DFT results

CaPd$_{6}$Sb$_{4}$ (#187) by r2SCAN meta-GGA -> nearest-neighbour Pd–Sb distance 2.61 Å, nearest-neighbour Ca–Sb distance 3.25 Å
Sc$_{6}$Rh$_{5}$Cu (#71) by r2SCAN meta-GGA -> nearest-neighbour Sc–Rh distance 2.77 Å, nearest-neighbour Sc–Cu distance 2.79 Å
Ta4Nb5Ru (P4/mmm) by r2SCAN meta-GGA -> nearest-neighbour Nb–Ru distance 2.78 Å, nearest-neighbour Ta–Nb distance 2.83 Å
NdNi2Si2 (I4/mmm) by r2SCAN meta-GGA -> nearest-neighbour Ni–Si distance 2.31 Å, nearest-neighbour Nd–Si distance 3.12 Å
ordered Cd$_{0.5}$Zn$_{0.5}$S (#156) by r2SCAN meta-GGA -> nearest-neighbour Zn–S distance 2.33 Å, nearest-neighbour Cd–S distance 2.50 Å
SrBr$_{2}$·2H$_{2}$O (#15) by r2SCAN meta-GGA -> nearest-neighbour O–H distance 0.98 Å, nearest-neighbour H–Br distance 2.31 Å, nearest-neighbour Sr–O distance 2.63 Å
SrCu2S2 (Fddd) by r2SCAN meta-GGA -> nearest-neighbour Cu–S distance 2.32 Å, nearest-neighbour Sr–S distance 2.95 Å
TlAtO3 (R3m) by r2SCAN meta-GGA -> nearest-neighbour At–O distance 1.96 Å, nearest-neighbour Tl–O distance 2.99 Å
Cr$_{3}$Rh$_{13}$ (#38) by r2SCAN meta-GGA -> nearest-neighbour Cr–Rh distance 2.64 Å, nearest-neighbour spacing d(Rh–Rh) 2.66 Å
LaIr$_{2}$GaSi (#129) by r2SCAN meta-GGA -> nearest-neighbour Ir–Si distance 2.42 Å, nearest-neighbour Ir–Ga distance 2.58 Å, nearest-neighbour La–Ir distance 3.14 Å
SrPdAl$_{9}$ (#194) by r2SCAN meta-GGA -> nearest-neighbour Pd–Al distance 2.57 Å, nearest-neighbour Sr–Al distance 3.39 Å
Ni$_{6}$SiSb (#123) by r2SCAN meta-GGA -> nearest-neighbour spacing d(Ni–Ni) 2.44 Å, nearest-neighbour Ni–Si distance 2.44 Å, nearest-neighbour Ni–Sb distance 2.54 Å
Cd$_{2}$MnSe$_{3}$ (#9) by r2SCAN+rVV10 -> nearest-neighbour Mn–Se distance 2.52 Å, nearest-neighbour Cd–Se distance 2.64 Å
Sr2AlUO6 (Fm-3m) by r2SCAN+U -> nearest-neighbour Al–O distance 1.91 Å, nearest-neighbour U–O distance 2.13 Å, nearest-neighbour Sr–O distance 2.86 Å
Cs$_{3}$Mn$_{4}$P$_{12}$O$_{36}$ (#8) by r2SCAN+U -> nearest-neighbour P–O distance 1.48 Å, nearest-neighbour Mn–O distance 1.91 Å, nearest-neighbour Cs–O distance 3.07 Å
Ti$_{3}$NiPd$_{2}$ (#65) by r2SCAN meta-GGA -> nearest-neighbour Ti–Ni distance 2.62 Å, nearest-neighbour Ti–Pd distance 2.69 Å
PdAl$_{7}$ (#63) by r2SCAN meta-GGA -> nearest-neighbour Pd–Al distance 2.62 Å, nearest-neighbour spacing d(Al–Al) 2.73 Å
CrPd4Pt (Pmmm) by r2SCAN meta-GGA -> nearest-neighbour spacing d(Pd–Pd) 2.68 Å, nearest-neighbour Cr–Pd distance 2.73 Å, nearest-neighbour Pd–Pt distance 2.77 Å
Cd2 F7 Li2 Rb1 (I4/mmm) by r2SCAN meta-GGA -> nearest-neighbour Li–F distance 2.11 Å, nearest-neighbour Cd–F distance 2.19 Å, nearest-neighbour Rb–F distance 3.09 Å
C$_{7}$H$_{9}$BO$_{3}$ (#14) by r2SCAN+rVV10 -> nearest-neighbour H–O distance 0.97 Å, nearest-neighbour C–H distance 1.08 Å, nearest-neighbour C–O distance 1.36 Å, nearest-neighbour B–O distance 1.37 Å, nearest-neighbour spacing d(C–C) 1.38 Å
La5BiSe4 (Immm) by r2SCAN+rVV10 -> nearest-neighbour La–Se distance 3.03 Å, nearest-neighbour La–Bi distance 3.11 Å
Li$_{2}$Mg$_{5}$H$_{12}$ (#12) by r2SCAN meta-GGA -> nearest-neighbour Li–H distance 1.85 Å, nearest-neighbour Mg–H distance 1.86 Å
2H-chromium disulfide (#194) by r2SCAN+rVV10 -> nearest-neighbour Cr–S distance 2.31 Å
ZnSb (Imm2) by r2SCAN+rVV10 -> nearest-neighbour Zn–Sb distance 2.61 Å
PbCo2F8 (I-42m) by r2SCAN+U -> nearest-neighbour Co–F distance 1.84 Å, nearest-neighbour Pb–F distance 2.37 Å
Ba$_{2}$UCd$_{2}$As$_{4}$ (#12) by r2SCAN+rVV10 -> nearest-neighbour Cd–As distance 2.65 Å, nearest-neighbour U–As distance 2.92 Å, nearest-neighbour Ba–As distance 3.37 Å
Rh$_{2}$Pd$_{3}$Pt$_{2}$ (#12) by r2SCAN meta-GGA -> nearest-neighbour spacing d(Rh–Rh) 2.70 Å, nearest-neighbour Pd–Pt distance 2.74 Å, nearest-neighbour Rh–Pt distance 2.74 Å, nearest-neighbour spacing d(Pd–Pd) 2.75 Å
Ba10Ta10O21N9 (Pmmm) by r2SCAN meta-GGA -> nearest-neighbour Ta–N distance 1.91 Å, nearest-neighbour Ta–O distance 2.02 Å, nearest-neighbour Ba–N distance 2.85 Å, nearest-neighbour Ba–O distance 2.86 Å
Sc$_{5}$Al$_{2}$Te$_{2}$ (#64) by r2SCAN meta-GGA -> nearest-neighbour spacing d(Al–Al) 2.68 Å, nearest-neighbour Sc–Al distance 2.87 Å, nearest-neighbour Sc–Te distance 3.00 Å
Cu1 O6 Pt1 Sb1 (P-31c) by r2SCAN meta-GGA -> nearest-neighbour Pt–O distance 1.99 Å, nearest-neighbour Sb–O distance 1.99 Å, nearest-neighbour Cu–O distance 2.08 Å
KAg$_{3}$ZrS$_{4}$ (#215) by r2SCAN+rVV10 -> nearest-neighbour Zr–S distance 2.41 Å, nearest-neighbour Ag–S distance 2.61 Å, nearest-neighbour K–S distance 2.98 Å
FrV$_{2}$Br$_{6}$ (#12) by r2SCAN+U+rVV10 -> nearest-neighbour V–Br distance 2.58 Å, nearest-neighbour Fr–Br distance 3.63 Å